formula, space group, method, "relative change in magnetic moment per unit volumetric strain, (dM/M)/(dV/V)", K [GPa]
Na₃Mn₄Te₆, C2/m, r2SCAN+rVV10, 0.12, 21.5
YbRuB₄, Pbam, r2SCAN meta-GGA, 2.05, 221
Mg₅ZrAu₄, P4/mmm, r2SCAN meta-GGA, 1.54, 84.7
Hf₃TiZn₈, P3m1, r2SCAN meta-GGA, 0.32, 121